First-principles data

r²SCAN predicts that Sn2Nb2O7 in Fd-3m has a G of 85.9 GPa, a Young's modulus of 217 GPa, a Poisson's ratio σ of 0.26, a mass density of 5.94 g/cm^3, a bulk modulus (K) of 153 GPa and a universal anisotropy of 0.09.
r²SCAN+rVV10 gives La3IrSb in Pnma a mean Bader charge on lanthanum atoms of 1.29 e, a mean Bader charge on iridium atoms of -2.14 e and a mean Bader charge on antimony atoms of -1.72 e.